First-principles data

Task: estimate the rev-vdW-DF2 result for H incorporated interstitially just under the mixed Co–Si termination of CoSi(100) (most favorable subsurface site in the 2.15–4.3 Å depth range for the most weakly adsorbed atom at a coverage of 10.3 H atoms per nm² (8 per supercell), the rest left on the surface) (remark: metastable, as a structure with two adatoms bonded lies lower).
Answer: height of H above the clean surface's top atoms -3.87 Å, distance from H to the nearest Co 1.66 Å, distance from H to the nearest Si 2.10 Å, distance from H to the nearest other H of the layer 5.75 Å and Bader charge of H -0.24 e

Task: estimate the rev-vdW-DF2 result for H adsorbed on Al-terminated RuAl(100) (9.8 H/nm² adlayer (7 per cell), weakest-bound atom in its most stable position, in the presence of the other adatoms).
Answer: height of H above the clean surface's top atoms 0.51 Å, distance from H to the nearest Ru 1.68 Å, distance from H to the nearest other H of the layer 2.49 Å and Bader charge of H -0.38 e